DFT (PBEsol) predicts that AlGa₅P₄As₂ (space group #8) has a calculated E_gap of 1.3 eV. HSE06 hybrid DFT gives SiC (space group P63/mmc) (at 2 GPa) a calculated E_gap of 1.0 eV. Experimentally, SiC (4H, P63mc) at ambient pressure has a band gap of 3.27 eV (indirect, exciton gap).